DFT results

According to HSE, MnFeBr4 (space group R-3m) has a maximum local spin moment of 4.557 μ_B.

According to r²SCAN, the (11-20) facet of Cu2YLaSi2 (space group P-3m1) (6.2 Å thick film) has a mean nearest-neighbour distance of 2.558 angstrom, a film thickness (nucleus to nucleus) of 4.282 angstrom and a shortest interatomic contact of 2.337 angstrom.